Simulation summary

1. K2Pd2Sb [R-3m]: r2SCAN+rVV10 density 3.73 g/cm³, energy above competing phases 81 meV/atom, cohesive energy 3.05 eV/atom
2. β-aluminum titanate [Cmcm, #63], interstitial chlorine atom: the study of a defect in HSE06 (with r2SCAN's lattice and size correction) defect's donor level by HSE06, below the conduction-band bottom 2.68 eV, defect's acceptor level by HSE06, above the valence-band top 2.16 eV, defect's deepest level by HSE06, from the nearer band edge 2.16 eV
3. LaYO₂(O₂) [Cm, #8]: DFT-HSE06 calculated least direct gap 5.59 eV
4. Ni₂Rh₃(112̄) [C2/m, #12]: DFT-r2SCAN adsorption energy of H by r2SCAN -0.60 eV, adsorption energy of CO by r2SCAN -2.041 eV, adsorption energy of H less that of CO by r2SCAN 1.44 eV
5. Gd2AgSi3 [Fddd]: r2SCAN+rVV10 bulk modulus 100 GPa
6. ZrTeSe [P3m1], (11-20) surface: RPBE adsorption energy of H by RPBE 0.57 eV
7. LaIrIn₂(170) [Cmcm, #63]: DFT-r2SCAN surface energy 0.93 J/m²
8. InGa₇O₁₂ [P1̄, #2], substitutional mercury impurity at the indium site: the study of a defect (r2SCAN, against HSE06's band edges, with one trapped carrier's self-interaction removed) defect's formation energy in mid-gap, under the growth that favours it 2.33 eV
9. KGaSi2S6 [P1]: DFT-HSE06 magnetic moment 0.00 μB per atom
10. Cu₂Ga₂Te₃S [C2, #5]: DD-r2SCANH with spin-orbit coupling calculated band gap 1.20 eV
11. Sc₅Te₆ [C2/m, #12], temperature: 1200: PET-MAD difference between the largest and the smallest expansion along the cell's axes, from 300 K to 1200 K, in dynamics under a universal potential 0.6 10⁻⁶/K
12. Sc₂Fe₃Si [P6₃/mmc, #194]: DFT-r2SCAN mean energy of a set of vacancies 2.68 eV
13. foordite (tin niobate): DFT-HSE06 calculated least direct gap 2.78 eV, density 5.69 g/cm³, energy above competing phases -7 meV/atom
14. Ra₂Ge [Fm3̄m, #225]: DFT-r2SCAN bulk modulus 20 GPa
15. Cu2CdSiSe3S [Cm]: DFT-HSE06 calculated least direct gap 1.68 eV, calculated band gap with spin-orbit coupling 1.63 eV
16. AgC6N5H4 [P-1]: derived from HSE06, and from the study of self-trapping (r2SCAN+rVV10, with the carrier's self-interaction removed), with any spin-orbit correction calculated band gap, with any spin-orbit shift, less the depth of the self-trapped hole's level 2.80 eV
17. orthorhombic magnesium germanium nitride(010) [Pna2₁, #33], atoms: as cut: DD-RSH-CAM, as a correction to r2SCAN+rVV10 ionisation energy by DD-RSH-CAM 6.74 eV, electron affinity by DD-RSH-CAM 1.85 eV
18. Ag₁₆Cu₈RuO₄(PO₄)₇(111) [P1, #1]: DFT-r2SCAN (remark: perhaps lowered by a distortion) surface energy 0.52 J/m²
19. CoNi3Si4 [Pm]: DFT-r2SCAN density 6.11 g/cm³, energy above competing phases 8 meV/atom, cohesive energy 5.14 eV/atom, states at Fermi level 0.25 per eV per atom
20. hexagonal antiperovskite NaBa₃N: r2SCAN+rVV10 volume 42.8 Å³ per atom
21. BiCuOTe (bismuth copper oxytelluride) [P4/nmm, #129]: r2SCAN+rVV10 bulk modulus 81 GPa
22. NdP₃O₉ (neodymium metaphosphate) [C222₁, #20]: DFT-HSE06 (remark: without spin-orbit coupling) least vertical distance from the electrons' band to the next, near its edge, in HSE06, up to 5 eV 0.02 eV
23. Ca₁₆Sn₁₅PO₄₈ [P1̄, #2]: r2SCANh calculated band gap 0.00 eV
24. GdGaF6 [R-3]: DFT-r2SCAN calculated band gap 6.33 eV
25. SrCaZr₇O₁₆ [R3, #146]: r2SCAN0 calculated band gap 6.84 eV
26. TaNi6Al [P63/mmc]: DFT-r2SCAN formation energy -0.40 eV per atom
27. Gd3Al5O12 [Ia-3d], (100) surface: DFT-r2SCAN (remark: may be polar) surface energy 2.39 J/m²
28. Er₃PdGe₃ [C2/m, #12]: DFT-r2SCAN volume 20.7 Å³ per atom
29. Zn₁₅PdO₁₂S₄ [P1, #1]: DFT-r2SCAN volume 13.6 Å³ per atom
30. NiGa₁₅Si₁₆O₄₈ [P31m, #157]: DFT-r2SCAN volume 11.4 Å³ per atom
31. HfTiN₂ [P4/mmm, #123]: r2SCAN+rVV10 elongation of the equilibrium shape 1.04, flatness of the equilibrium shape 1, share of the equilibrium shape on its main form of face 63 %, mean surface energy of the equilibrium shape 1.91 J/m², formation energy of a 5 nm particle -1.783 eV per atom, sphericity of the equilibrium shape 0.82
32. Nb₂Co₃Si [P6₃/mmc, #194]: DFT-r2SCAN (remark: the magnetic order is undecided) largest atomic moment 0.64 μB, magnetisation 0.00 T, size of the spin polarisation at Fermi level 0.00 %, lead of parallel spins over the best other order -3 meV per magnetic atom